DFT results

r2SCAN+rVV10 with HSE06 band edges run on R-3c InF3(0001) on Fd-3m Si(111) finished: valence offset (film less substrate) = -5.42 eV, conduction offset (film less substrate) = -0.0961 eV
r2SCAN+rVV10 run on tetragonal Sr4As2O(101) grown on hexagonal CaAgAs(10-10) finished: work of separation = 1.11 J/m², shortest distance across = 2.18 Å, interface dipole = -1.91 eV
r2SCAN+rVV10 run on α-W(110) grown on monoclinic ZnV2O6(201) finished: shortest distance across = 2.01 Å, interface dipole = -1.17 eV
HSE06 with r2SCAN's spin-orbit shift run on monolayer ZrS2 stacked on monolayer GeS finished: calculated lower sheet's gap = 2.38 eV, calculated upper sheet's gap = 1.98 eV
r2SCAN+rVV10 run on P63/mmc Ta2GaC(0001) on P-4m2 InGaP2(112) [zincblende (110)] (remark: this method failed a lab check: work of separation) finished: work of separation = 3.21 J/m²
r2SCAN+rVV10 with HSE06 band edges run on triclinic Te3SeO8(001)/SnSe(100) [Pnma] interface finished: valence offset (film less substrate) = -2.10 eV, conduction offset (film less substrate) = 0.830 eV
r2SCAN+rVV10 with HSE06 band edges run on rhombohedral Sb2Te2Se(0001)/cubic CdSe(111)A interface finished: valence offset (film less substrate) = 0.320 eV, conduction offset (film less substrate) = -0.863 eV
r2SCAN+rVV10 run on hexagonal TaS2(0001) grown on orthorhombic Ru5Si3(100) finished: work of separation = 1.86 J/m², shortest distance across = 2.19 Å, contact potential = 1.51 eV